{"formula": "rhombohedral Mg2ScTi3S8 (magnesium scandium titanium sulfide)", "sg": "R-3m", "case": "arsenic dopant on a sulfur site (next to 1 Mg and 3 Ti), 1/16 substitution", "xc": "HSE06", "remark": "doubtful: it includes the strain energy of another functional's geometry", "substitutional energy [eV]": 1.50}
{"formula": "tetragonal Al4CN2O", "sg": "I-42m", "case": "phosphorus dopant on a carbon site, 1/5 substitution", "xc": "HSE06", "theoretical electronic gap between occupied and empty levels [eV]": 0.000}
{"formula": "tetragonal Sc-Zr-In compound Sc5ZrIn4(110) slab", "sg": "P4/mmm", "case": "9.3 Å slab", "xc": "optB88-vdW", "remark": "doubtful: it includes the strain energy of another functional's geometry", "E_surf [J/m²]": 1.17}
{"formula": "monoclinic Cd2OS(010) slab", "sg": "Cm", "case": "5.8 Å slab", "xc": "r2SCAN", "E_surf [J/m²]": 0.61}
{"formula": "trigonal Zr5TiN6 (zirconium titanium nitride)", "sg": "P-3m1", "case": "neutral vacancy on the nitrogen sublattice (site 2 of 3), 36-atom supercell", "xc": "r2SCAN", "average outward displacement of the defect's nearest neighbors [Å]": 0.097, "max. displacement of host atoms [Å]": 0.152}
{"formula": "trigonal Ba-Sr-Pd-Ga compound BaSrPd2Ga2", "sg": "P-3m1", "xc": "PBEsol", "density of states within about 0.4 eV of the Fermi energy [states/eV per atom]": 0.695}
{"formula": "orthorhombic manganese metal(001) slab", "sg": "Cmcm", "case": "13.1 Å slab", "xc": "PBEsol", "remark": "doubtful", "density of states within about 0.2 eV of the Fermi energy [states/eV per atom]": 1.379}
{"formula": "monoclinic Mn-Fe compound Mn2Fe(110) slab", "sg": "C2/m", "case": "11.7 Å slab", "xc": "PBEsol", "remark": "doubtful", "electron work function [eV]": 4.16}